{"formula": "the gas-phase insertion CoCl2 + SiCl2 → Co(SiCl3)Cl", "xc": "ωB97X-D3(BJ)", "length of the reacting Co–Cl bond in the first reactant [Å]": 2.09, "first-reactant Mayer bond order for the Co–Cl bond that undergoes reaction": 1.13, "first reactant's Hirshfeld charge on cobalt [e]": 0.44}